First-principles data

Au3Na2KSbAs (#160); N12-SX; mean electron effective mass: 0.14 electron masses
Li3H3As2 (Pm); DFT-LDA; mean electron effective mass: 0.53 electron masses
AlGa2ScN4 (#82); DFT (r2SCAN); mean electron effective mass: 0.42 electron masses
Hg3CdS3Te (#160); hybrid DFT (HSE06); mean electron effective mass: 0.05 electron masses
SrMgHgN2 (I4mm); LAK; mean electron effective mass: 0.58 electron masses
HfMgSe3 (#148); MS-PBEl; mean electron effective mass: 0.92 electron masses
TaCa3N3 (#63); DFT-LDA; mean electron effective mass: 0.71 electron masses
In2AlYF8 (#2); DFT-LDA; mean electron effective mass: 0.52 electron masses
BiAlF6 (R-3); PBEsol+D3 (remark: doubtful: it relaxed to a cell whose proportions differ from the given one's by over 8%); mean electron effective mass: 0.93 electron masses
Al4InSb3As2 (#119); DFT (r2SCAN); mean electron effective mass: 0.17 electron masses
InScS2 (#166); TASK (remark: doubtful); mean electron effective mass: 0.59 electron masses
Ga5InP4As2 (#156); DFT (PBEsol); mean electron effective mass: 0.06 electron masses
Na2SbInTe4 (P2/m); MVS; mean electron effective mass: 0.32 electron masses
VBaSbO6 (#149); MS1; mean electron effective mass: 1.03 electron masses
MgZn2BaSi2O8 (#147); DFT (PBEsol); mean electron effective mass: 0.38 electron masses
Ga4AlSbAs4 (R3m); DFT (r2SCAN) (remark: doubtful: the gap is so narrow that the bands may be inverted); mean electron effective mass: 0.05 electron masses
AgLiS (#67); rSCAN; mean electron effective mass: 0.48 electron masses
AgGa2S3I (Cm); r2SCAN+SOC; mean electron effective mass: 0.24 electron masses
Sr2AgLi2NaS4 (#8); BEEF-vdW; mean electron effective mass: 0.29 electron masses
InYCO (#166); DFT (PBEsol); mean electron effective mass: 0.23 electron masses
MgCdZnO3 (P3m1); DFT (PBEsol); mean electron effective mass: 0.16 electron masses
LaCu2BiO2S2 (P4mm); DFT (PBEsol); mean electron effective mass: 0.30 electron masses
VNbO5 (#40); HSE03; mean electron effective mass: 0.79 electron masses
Al2SrO4 (#62); DFT (PBEsol); mean electron effective mass: 0.66 electron masses
TiHf2SiC4 (#156); DFT (PBEsol); mean electron effective mass: 0.50 electron masses
InIBr2 (#8); r2SCAN+rVV10 (remark: doubtful); mean electron effective mass: 0.42 electron masses
GeHfO4 (#65); TASK; mean electron effective mass: 0.39 electron masses
AlAuSe2 (#15); rMS-RPBEl; mean electron effective mass: 0.29 electron masses
Mg4ZnS3Se2 (Cm); DFT (r2SCAN); mean electron effective mass: 0.24 electron masses
Li3SiF7 (#8); DFT (PBEsol); mean electron effective mass: 0.71 electron masses
H2As2ZrO6 (P-3m1); rVV10; mean electron effective mass: 0.65 electron masses
Hg2Zn2SeS3 (#1); DFT (PBEsol); mean electron effective mass: 0.12 electron masses